compound, symmetry, system, theory, remark, result
In2NZn, "Cmcm, #63", "ε = +3% along [100], all other strain components zero", r²SCAN, -, "mean density of states in a window of roughly ±0.2 eV centred on EF 0.209 states/eV per atom; total energy per atom referenced to zero strain 6.548 meV atom⁻¹; σ (uniaxial, tension positive) 4.250 GPa"
rutile-type O2W, -, +0.5% (100) biaxial strain, r²SCAN, -, mean density of states in a window of roughly ±0.2 eV centred on EF 0.303 states/eV per atom; total energy per atom referenced to zero strain 0.576 meV atom⁻¹; average of the two in-plane principal stresses (tension taken as positive) 1.872 GPa
SrAg2Pb2, P4/nmm, on the lattice of SrAg2Sn2, r²SCAN, doubtful, mean density of states in a window of roughly ±0.2 eV centred on EF 0.466 states/eV per atom
L12 Cu3Pd, "Pm-3m, #221", "ε = -3% along [111], all other strain components zero", GGA-PBEsol, -, "mean density of states in a window of roughly ±0.2 eV centred on EF 0.347 states/eV per atom; mean magnitude of the group velocity on the Fermi surface 7.175 10⁵ m/s; total energy per atom referenced to zero strain 11.23 meV atom⁻¹; σ (uniaxial, tension positive) -9.946 GPa"
Hf4MoTi, "Amm2, #38", at p = 4 GPa, OFR2, -, mean density of states in a window of roughly ±0.2 eV centred on EF 1.145 states/eV per atom
V4Ta5, I4/mmm, on the lattice of V4W5, GAM, -, mean density of states in a window of roughly ±0.2 eV centred on EF 1.399 states/eV per atom
N2Ra, "C2/c, #15", -0.75% (010) biaxial strain, r²SCAN, -, mean density of states in a window of roughly ±0.2 eV centred on EF 0.581 states/eV per atom; total energy per atom referenced to zero strain 0.728 meV atom⁻¹; average of the two in-plane principal stresses (tension taken as positive) -0.581 GPa
SSe3SnTi, "Cm, #8", -, optPBE-vdW, -, mean density of states in a window of roughly ±0.2 eV centred on EF 0.274 states/eV per atom
Mo3Nb3Ru2, "Immm, #71", -, r²SCAN, -, mean density of states in a window of roughly ±0.2 eV centred on EF 0.991 states/eV per atom
CuLa2Ni, "Amm2, #38", -, WC, -, mean density of states in a window of roughly ±0.2 eV centred on EF 0.980 states/eV per atom; mean magnitude of the group velocity on the Fermi surface 2.875 10⁵ m/s
MgTiCdGa, Pmmm, -1% biaxial strain in the (010) plane, DFT-LDA, -, mean density of states in a window of roughly ±0.2 eV centred on EF 0.464 states/eV per atom; mean magnitude of the group velocity on the Fermi surface 4.299 10⁵ m/s; total energy per atom referenced to zero strain 1.916 meV atom⁻¹; average of the two in-plane principal stresses (tension taken as positive) -1.875 GPa
Mn3Fe2Ni2, Imm2, at 10 GPa, HSE, -, mean density of states in a window of roughly ±0.2 eV centred on EF 0.260 states/eV per atom; electron spin polarization in an energy window around EF -25.66 %; maximum site-projected spin moment 3.653 Bohr magnetons
Al3Mo4Nb, "P4/mmm, #123", -1% (100) biaxial strain, GGA-PBEsol, -, mean density of states in a window of roughly ±0.2 eV centred on EF 0.617 states/eV per atom; total energy per atom referenced to zero strain 4.358 meV atom⁻¹; average of the two in-plane principal stresses (tension taken as positive) -4.342 GPa
CrTi2, "I4/mmm, #139", +3% (001) biaxial strain, GGA-PBEsol, -, mean density of states in a window of roughly ±0.2 eV centred on EF 1.838 states/eV per atom; mean magnitude of the group velocity on the Fermi surface 2.307 10⁵ m/s; total energy per atom referenced to zero strain 18.73 meV atom⁻¹; average of the two in-plane principal stresses (tension taken as positive) 6.306 GPa
CoIn6, "P4/mmm, #123", "ε = +2% along [100], all other strain components zero", HSE, -, "mean density of states in a window of roughly ±0.2 eV centred on EF 0.484 states/eV per atom; total energy per atom referenced to zero strain 2.850 meV atom⁻¹; σ (uniaxial, tension positive) 1.835 GPa"
Ag7Cu, "P4/mmm, #123", -, HSE12s, -, mean density of states in a window of roughly ±0.2 eV centred on EF 0.232 states/eV per atom
Ge2InTe3, "Immm, #71", -, r²SCAN+SOC, -, mean density of states in a window of roughly ±0.2 eV centred on EF 0.335 states/eV per atom
Hf5Pd, "Cmmm, #65", -, rVV10, -, mean density of states in a window of roughly ±0.2 eV centred on EF 1.211 states/eV per atom
Cr2Mo4Nb3, "P-3m1, #164", -, optB86b-vdW, doubtful, mean density of states in a window of roughly ±0.2 eV centred on EF 0.642 states/eV per atom
Ge7Sn, "P-43m, #215", -, r²SCAN, -, mean density of states in a window of roughly ±0.2 eV centred on EF 0.016 states/eV per atom; Hill shear modulus 46.81 GPa; polycrystalline Young's modulus (Hill) 113.4 GPa; elastic tensor component C11 111.7 GPa; elastic tensor component C12 42.20 GPa; elastic tensor component C44 57.16 GPa
Fe4MnTi, "F-43m, #216", -, GGA-PBEsol, -, mean density of states in a window of roughly ±0.2 eV centred on EF 0.849 states/eV per atom; electron spin polarization in an energy window around EF 16.41 %; maximum site-projected spin moment 3.186 Bohr magnetons
CeFeGe2, "Cmcm, #63", -, HSE12s, doubtful: it relaxed to a cell whose proportions differ from the given one's by over 8%, mean density of states in a window of roughly ±0.2 eV centred on EF 0.411 states/eV per atom
AgBr5ClCs2Si, "I4mm, #107", -, OFR2, -, mean density of states in a window of roughly ±0.2 eV centred on EF 0.137 states/eV per atom
Ag3AuBa3In2, "Cm, #8", +1% (100) biaxial strain, MVS, -, mean density of states in a window of roughly ±0.2 eV centred on EF 0.644 states/eV per atom